| formula | space group | method | remark | result |
|---|---|---|---|---|
| HfO7Si2Sr | C2 | r²SCAN | signs depend on the cell's orientation | frequency-doubling coefficient d22 -1.23 pm/V; frequency-doubling coefficient d14 -0.98 pm/V; frequency-doubling coefficient d23 0.52 pm/V; frequency-doubling coefficient d16 0.18 pm/V |
| Se2Te | C2 | r²SCAN | signs depend on the cell's orientation | frequency-doubling coefficient d22 384 pm/V; frequency-doubling coefficient d16 -321 pm/V; frequency-doubling coefficient d14 -77.5 pm/V; frequency-doubling coefficient d23 29.9 pm/V |
| MgBe2Te3 (magnesium beryllium telluride) | Cc | r²SCAN | signs depend on the cell's orientation | frequency-doubling coefficient d33 -9.88 pm/V; frequency-doubling coefficient d11 8.58 pm/V; frequency-doubling coefficient d12 -7.88 pm/V; frequency-doubling coefficient d32 5.63 pm/V; frequency-doubling coefficient d31 5.60 pm/V; frequency-doubling coefficient d13 -0.44 pm/V |
| GeHf3O8 | I-42m | r²SCAN | signs depend on the cell's orientation | frequency-doubling coefficient d14 2.54 pm/V |
| ScInTe3 (scandium indium telluride) | Cmc2_1 | r²SCAN | signs depend on the cell's orientation | frequency-doubling coefficient d33 -73.5 pm/V; frequency-doubling coefficient d31 66.2 pm/V; frequency-doubling coefficient d32 27.9 pm/V |
| Ca2BiNbO6 | Cmc21 | r²SCAN | signs depend on the cell's orientation | frequency-doubling coefficient d33 2.77 pm/V; frequency-doubling coefficient d32 -1.39 pm/V; frequency-doubling coefficient d31 -1.33 pm/V |
| C5H8LiNO4 | P1 | r²SCAN | signs depend on the cell's orientation | frequency-doubling coefficient d22 -1.13 pm/V; frequency-doubling coefficient d16 0.90 pm/V; frequency-doubling coefficient d12 -0.48 pm/V; frequency-doubling coefficient d14 -0.41 pm/V; frequency-doubling coefficient d31 0.20 pm/V; frequency-doubling coefficient d33 -0.17 pm/V |
| BaNa2O6Si2 | P2_1 | r²SCAN | signs depend on the cell's orientation | frequency-doubling coefficient d22 -0.35 pm/V; frequency-doubling coefficient d16 0.22 pm/V; frequency-doubling coefficient d14 0.03 pm/V; frequency-doubling coefficient d23 -0.01 pm/V |
| svyatoslavite (CAS2) | - | r²SCAN | signs depend on the cell's orientation | frequency-doubling coefficient d23 0.11 pm/V; frequency-doubling coefficient d16 -0.10 pm/V; frequency-doubling coefficient d22 -0.06 pm/V; frequency-doubling coefficient d14 0.02 pm/V |
| C10H10LiNO3 | C2 | r²SCAN | signs depend on the cell's orientation | frequency-doubling coefficient d22 -3.05 pm/V; frequency-doubling coefficient d23 -2.08 pm/V; frequency-doubling coefficient d14 -1.37 pm/V; frequency-doubling coefficient d16 -1.32 pm/V |
| Ca4SmO(BO3)3 (SmCOB) | Cm | r²SCAN | signs depend on the cell's orientation | frequency-doubling coefficient d12 1.82 pm/V; frequency-doubling coefficient d32 1.23 pm/V; frequency-doubling coefficient d13 -1.11 pm/V; frequency-doubling coefficient d33 -0.80 pm/V; frequency-doubling coefficient d31 -0.45 pm/V; frequency-doubling coefficient d11 -0.43 pm/V |
| AlInSe3TeZn | P1 | r²SCAN | signs depend on the cell's orientation | frequency-doubling coefficient d12 2.89 pm/V; frequency-doubling coefficient d23 -1.20 pm/V; frequency-doubling coefficient d16 1.01 pm/V; frequency-doubling coefficient d33 -0.98 pm/V |
| Ge4SeS3 | Pm | r²SCAN | signs depend on the cell's orientation | frequency-doubling coefficient d12 81.3 pm/V; frequency-doubling coefficient d11 -23.2 pm/V; frequency-doubling coefficient d31 15.2 pm/V; frequency-doubling coefficient d33 8.69 pm/V; frequency-doubling coefficient d13 -6.08 pm/V; frequency-doubling coefficient d32 5.66 pm/V |
| Ba2YGaS5 | Cmc21 | r²SCAN | signs depend on the cell's orientation | frequency-doubling coefficient d31 -5.93 pm/V; frequency-doubling coefficient d32 4.84 pm/V; frequency-doubling coefficient d33 3.59 pm/V |
| GeI2 (germanium diiodide) | P6_3mc | r²SCAN | signs depend on the cell's orientation | frequency-doubling coefficient d33 -4.81 pm/V; frequency-doubling coefficient d31 -2.05 pm/V |
| BLa3O9W | P6_3 | r²SCAN | signs depend on the cell's orientation | frequency-doubling coefficient d33 -0.81 pm/V; frequency-doubling coefficient d31 0.49 pm/V |
| AgZn3InS5 (silver zinc indium sulfide) | P1 | r²SCAN | signs depend on the cell's orientation | frequency-doubling coefficient d11 13.9 pm/V; frequency-doubling coefficient d13 -5.70 pm/V; frequency-doubling coefficient d12 -4.68 pm/V; frequency-doubling coefficient d32 1.71 pm/V; frequency-doubling coefficient d31 1.67 pm/V; frequency-doubling coefficient d33 -0.57 pm/V |
| AgTaO3 (silver tantalate) | R3c | r²SCAN | signs depend on the cell's orientation | frequency-doubling coefficient d33 -4.38 pm/V; frequency-doubling coefficient d22 -1.29 pm/V; frequency-doubling coefficient d31 -1.08 pm/V |
| LaP3O9 (lanthanum metaphosphate) | C222_1 | r²SCAN | signs depend on the cell's orientation | frequency-doubling coefficient d14 -0.45 pm/V |
| La3Y13O24 | P1 | r²SCAN | signs depend on the cell's orientation | frequency-doubling coefficient d11 0.34 pm/V; frequency-doubling coefficient d22 0.22 pm/V; frequency-doubling coefficient d12 -0.20 pm/V; frequency-doubling coefficient d33 -0.16 pm/V; frequency-doubling coefficient d14 -0.11 pm/V; frequency-doubling coefficient d23 -0.07 pm/V |
| BaLaGaO4 (barium lanthanum gallium oxide) | P2_12_12_1 | r²SCAN | signs depend on the cell's orientation | frequency-doubling coefficient d14 -0.72 pm/V |
| chalcopyrite BeN2Sn | - | r²SCAN | signs depend on the cell's orientation | frequency-doubling coefficient d14 1.42 pm/V |
| MgBeSe2 (magnesium beryllium selenide) | Cm | r²SCAN | signs depend on the cell's orientation | frequency-doubling coefficient d11 3.32 pm/V; frequency-doubling coefficient d13 -2.63 pm/V; frequency-doubling coefficient d33 2.12 pm/V; frequency-doubling coefficient d31 1.95 pm/V; frequency-doubling coefficient d32 -1.75 pm/V; frequency-doubling coefficient d12 -1.21 pm/V |
| B2BaH14N2 | Pnc2 | r²SCAN | signs depend on the cell's orientation | frequency-doubling coefficient d33 -0.17 pm/V; frequency-doubling coefficient d31 -0.12 pm/V; frequency-doubling coefficient d32 -0.06 pm/V |